First-principles data

r²SCAN gives tetragonal Fe3Ag3Zn2 (P4/mmm, no. 123) an E_f of 0.02 eV atom⁻¹.

r²SCAN predicts that triclinic Cs2Rb8Cr11Te16 (P1, no. 1) has an E_f of -0.73 eV atom⁻¹.

r²SCANh gives orthorhombic LaHfTaO6 (Pna2_1, no. 33) an E_f of -3.64 eV atom⁻¹.

r²SCAN+U+rVV10 gives cubic Ni6PtO8 (Fm-3m, no. 225) an E_f of -1.10 eV atom⁻¹.

HSE predicts that rhombohedral Cu9Cd3GeSb3S13 (R3, no. 146) has an E_f of -0.42 eV atom⁻¹.

r²SCAN gives tetragonal Ag6Ge4Si4BP13 (I-4, no. 82) an E_f of -0.11 eV atom⁻¹.

GGA-PBEsol gives tetragonal Li2CuSi2 (I4_1/amd, no. 141) an E_f of -0.24 eV atom⁻¹.

r²SCAN gives orthorhombic Li2BeSiO4 (C222_1, no. 20) an E_f of -2.82 eV atom⁻¹.

r²SCAN predicts that orthorhombic NaYB8 (Cmmm, no. 65) has an E_f of -0.36 eV atom⁻¹.

r²SCAN predicts that orthorhombic Re2IrB6 (Cmcm, no. 63) has an E_f of -0.34 eV atom⁻¹.

r²SCAN+D4 gives trigonal ScIr3Te2 (P-3m1, no. 164) an E_f of -0.09 eV atom⁻¹.

r²SCAN+rVV10 gives rhombohedral SnO (R3, no. 146) an E_f of -1.38 eV atom⁻¹. In experiments on SnO (tetragonal, P4/nmm), the formation enthalpy is -286 kJ/mol.

r²SCAN predicts that CsRbHfO3 (P21/m) has an E_f of -2.70 eV atom⁻¹.

HSE predicts that tetragonal Na2Zn3Ge3P4S4 (P-4, no. 81) has an E_f of -0.57 eV atom⁻¹.

r²SCAN+rVV10 predicts that Y3As2Se (Immm) has an E_f of -1.97 eV atom⁻¹.

HSE predicts that monoclinic ScNbO4 (P2_1/c, no. 14) has an E_f of -3.18 eV atom⁻¹.